Cu$_2$Ni$_2$Ru (C2/m, no. 12) by LDA => DOS within ~0.2 eV of E$_F$ 1.541 states/eV per atom, DOS spin polarization near E$_F$ -6.30 %, largest local spin magnetic moment μ$_{spin}$ 0.313 Bohr magnetons
AlO$_3$Sc (Cm, no. 8) by GGA-PBEsol => formation energy per atom -3.22 eV atom⁻¹